- Sc2MnFeGe2C [No. 8]: DFT (r2SCAN) principal EFG component Vzz at the Mn site -5.23 ×10²¹ V/m², quadrupole asymmetry parameter for manganese 0.28, magnitude of e²qQ/h at the Mn site 41.8 MHz, max. NQR freq. (Mn) 12.3 MHz, principal EFG component Vzz at the Fe site -5.99 ×10²¹ V/m², quadrupole asymmetry parameter for iron 0.25